Simulation summary

[HSE06] interstitial H near the interface of SiO2 on the polar faces of 4H-SiC (model 3), 4.7 Å into the 4H-SiC from interface 2, the C face, (000-1), of 4H-SiC against SiO2, bonded to 1 C at charge +1, bonded to 3 Si at charge -1 (remark: one site in one model): net spin polarization N↑ − N↓ in charge state 0 = 1 μ_B, IAO partial charge on H (charge state 0) = 0.01 e, maximum Hirshfeld spin moment on a single atom (H), charge state 0 = 0.27 μ_B